gaseous CI4, name: tetraiodomethane by binary-encounter-Bethe (BEB) theory on Hartree-Fock orbitals with an ωB97M-V threshold (remark: this method missed its lab check) => maximum total electron-impact ionization cross section 22.7 Å²
H_i defect in amorphous Sn-Zn oxide, cation ratio Sn:Zn = 1:2, 154-atom sample no. 1 by HISS (remark: a learned potential made the glass; the activation energy is too high, to judge by measurements on In-Ga-Zn oxides) => percolation barrier for migration, referenced to the deepest site, charge +1 1.64 eV